Calculated properties

r2SCAN predicts that Fe6NiRh4Ga [P2/m, monoclinic] has a total magnetic moment per atom of 1.9 μ_B/atom. r2SCAN gives Fe4Co3Ni [P4/mmm] a total magnetic moment per atom of 2.3 μ_B/atom. r2SCAN predicts that BAsO3Se [P2_1, monoclinic] has a formation energy from the elements of -1.6 eV/atom. r²SCAN+U gives Cu3Ru2Ta2O12 [Pn-3] a volume per atom of 11 Å³/atom. r²SCAN+rVV10 predicts that LiTi3Te6 [P-3m1, trigonal] (remark: the magnetic order is undecided) has a total magnetic moment per atom of 0.1 μ_B/atom. r2SCAN predicts that La3Nb2Ge2 [Pbcm, orthorhombic] has a density of 6.87 g/cm^3, an energy above the convex hull of competing phases of 385 meV/atom, a cohesive energy per atom of 4.90 eV/atom and a density of states at the Fermi level of 0.74 per eV per atom. r²SCAN+rVV10 gives CdIn4As4Te [I-4] a volume per atom of 29 Å³/atom. LAK gives Ca2AuRuO6 [Imma, orthorhombic] (remark: the magnetic order is undecided) a largest atomic magnetic moment of 1.61 Bohr magnetons, a μ_0M_s of 0.26 T and an E(lowest non-FM order) − E(FM) of -5 meV per magnetic atom. HSE06 gives In2AlAs3 [I-4m2, tetragonal] a calculated smallest direct gap of 1.13 eV. r²SCAN+rVV10 predicts that ZrMoO5 [P-1] has a density of 5.18 g/cm^3 and an energy above the convex hull of competing phases of 36 meV/atom. r2SCAN gives Hf2CdB3 [R-3m, rhombohedral] a bulk modulus B of 166 GPa. r²SCAN+rVV10 gives ScAl4Bi4 [P2/m, monoclinic] a formation energy from the elements of -0.2 eV/atom. r²SCAN+rVV10 predicts that rock-salt AgBr has a formation energy from the elements of -0.4 eV/atom. Experimentally, it has a formation enthalpy of -0.52013 eV/atom (298 K). r2SCAN predicts that SrYO2 [Fd-3m, cubic] has a formation energy from the elements of -3.0 eV/atom. spin-polarised G₀W₀@r²SCAN (with r²SCAN+U's spin-orbit coupling added) predicts that Sr2FeTaO6 [P2_1/c, monoclinic] has a CBM spin splitting (G0W0+SOC, r²SCAN starting point) of 0.00 eV, a r2SCAN+G0W0 band gap with SOC of 3.18 eV and an energy of the lowest unoccupied d level above the conduction band minimum (G0W0 on r2SCAN, with SOC) of 0.00 eV. r2SCAN gives Mo2FeB2 [P4/mbm] a largest atomic magnetic moment of 2.55 Bohr magnetons, a μ_0M_s of 0.00 T, an abs(P(EF)) of 0.00 % and an E(lowest non-FM order) − E(FM) of -88 meV per magnetic atom. r2SCAN gives CrRu3Si3 [Pnma, orthorhombic] a total magnetic moment per atom of 0.0 μ_B/atom. r²SCAN+DMFT at 600 K with a fixed double counting gives Hf12CrSn5C6 [P-62m] (double counting: fixed, bands: r2scan, kelvin: 600) a spectral weight on magnetic ions normalised to the total at the poorer edge of the DMFT energy gap, assigned 0 if there is no gap or a broad band sets it of 0.00 %. r2SCAN predicts that ZnBe3P2N6 [P1, triclinic] has a modulus of rigidity (G) of 161 GPa and a tensile modulus of 389 GPa. r²SCAN+rVV10 predicts that Al4Si2C5 [R-3m, rhombohedral] has a volume per atom of 11 Å³/atom. r²SCAN+rVV10 gives Ta3Bi5 [P21/m] a formation energy from the elements of 0.0 eV/atom. HSE06 gives VMoO5 [P4/n, tetragonal] a calculated band gap Eg of 3.1 eV. When it is measured, the optical gap is 0.9 eV (direct allowed plot, lower of two edges, photoacoustic spectroscopy). r²SCAN+rVV10 predicts that GeTeS [P21/c] has a density of 4.04 g/cm^3 and a cohesive energy per atom of 3.40 eV/atom. Experiment gives GeTeS (α) a density of 5.1 g/cm³. r2SCAN gives Sc6Ir2B [P4/mmm, tetragonal] a largest atomic magnetic moment of 0.05 Bohr magnetons, a μ_0M_s of 0.02 T and an abs(P(EF)) of 8 %. r2SCAN gives LaTaTcO6 [P1, triclinic] an energy gain of the lowest magnetic state found (collinear or noncollinear) over the trial's own order of 13.6 meV per magnetic atom, an energy gain of noncollinear order at fixed geometry of 0.0 meV per magnetic atom, an energy gain of noncollinear order over the lowest collinear state of 0.0 meV per magnetic atom, a noncoplanar stabilization energy relative to the most stable coplanar or collinear spin configuration of 0.0 meV per magnetic atom, an EFM − E_min (minimum over collinear and non-collinear orders) of 110 meV per magnetic atom and a magnetisation with non-collinear order allowed of 0.00 T. r²SCAN+U predicts that PbNi2HfO6 [R3, rhombohedral] has a density of 8.61 g/cm^3 and an energy above the convex hull of competing phases of 48 meV/atom. r2SCAN gives Ni3Pt4 [I4/mmm, tetragonal] a bulk modulus B of 240 GPa. r2SCAN gives Zr2Sb2O7 [Cc, monoclinic] a modulus of rigidity (G) of 40 GPa and a tensile modulus of 100 GPa. r2SCAN gives NbMnGe [P-62m, hexagonal] a total magnetic moment per atom of 0.0 μ_B/atom. r2SCAN gives Ti2CrSn4 [P-1, triclinic] a largest atomic magnetic moment of 3.42 Bohr magnetons, a μ_0M_s of 0.00 T, an abs(P(EF)) of 0.00 % and an E(lowest non-FM order) − E(FM) of -204 meV per magnetic atom. r²SCAN+U gives CuCo2FeO5 [Cmcm, orthorhombic] a volume per atom of 11 Å³/atom. r²SCAN+U predicts that SrLaMnSbO6 [Pc, monoclinic] has an energy gain of the lowest magnetic state found (collinear or noncollinear) over the trial's own order of 0.0 meV per magnetic atom, an energy gain of noncollinear order at fixed geometry of 0.0 meV per magnetic atom, an energy gain of noncollinear order over the lowest collinear state of 0.0 meV per magnetic atom, a noncoplanar stabilization energy relative to the most stable coplanar or collinear spin configuration of 0.0 meV per magnetic atom, an EFM − E_min (minimum over collinear and non-collinear orders) of 14 meV per magnetic atom and a magnetisation with non-collinear order allowed of 0.00 T.